formula; system; method; remark; result
gaseous AlMe2(vinyl); name: dimethyl(vinyl)aluminium; r2SCAN-D4//ωB97X-D3(BJ); not checked against measurements; "vertical IE 9.30 eV; adiabatic IP 8.58 eV"
gaseous AlCl(SH); name: chloro(sulfanyl)aluminium; r2SCAN-D4//ωB97X-D3(BJ); not checked against measurements; "vertical IE 8.44 eV; adiabatic IP 7.61 eV; electron affinity (vertical) 1.44 eV; adiabatic electron affinity EA_ad 1.91 eV; vertical detachment energy of the anion 2.30 eV"
gaseous P(SiH3)2; name: bis(silyl)phosphorus; CCSD(T)//ωB97X-D3(BJ); not checked against measurements; "vertical IE 9.15 eV; adiabatic ionization energy (rearranged cation) 7.37 eV; electron affinity (vertical) 2.12 eV; adiabatic electron affinity EA_ad 2.37 eV; vertical detachment energy of the anion 2.62 eV"
gaseous AuS; name: gold monosulfide; ωB97M-V//ωB97X-D3(BJ); not checked against measurements; "vertical IE 8.89 eV; adiabatic IP 8.88 eV; electron affinity (vertical) 2.28 eV; adiabatic electron affinity EA_ad 2.27 eV; vertical detachment energy of the anion 2.28 eV"
gaseous GeMe3(SiMe3); name: trimethyl(trimethylsilyl)germane; ωB97M-V//ωB97X-D3(BJ); not checked against measurements; "vertical IE 8.60 eV; adiabatic IP 7.75 eV"
gaseous SiH2(SMe); name: dihydrido(methanethiolato)silicon; CCSD(T)//ωB97X-D3(BJ); not checked against measurements; "vertical IE 7.77 eV; adiabatic IP 6.95 eV; electron affinity (vertical) 0.96 eV; adiabatic electron affinity EA_ad 1.69 eV; vertical detachment energy of the anion 2.39 eV"
gaseous RhF2Cl; name: chlorodifluororhodium; CCSD(T)//ωB97X-D3(BJ); not checked against measurements; "vertical IE 11.02 eV; adiabatic IP 10.95 eV; electron affinity (vertical) 3.31 eV"
gaseous RuFCl3; name: trichlorofluororuthenium; r2SCAN-D4//ωB97X-D3(BJ); "not checked against measurements; a ground state's spin is unsure"; "vertical IE 9.45 eV; adiabatic IP 9.44 eV; electron affinity (vertical) 2.60 eV; adiabatic electron affinity EA_ad 4.23 eV"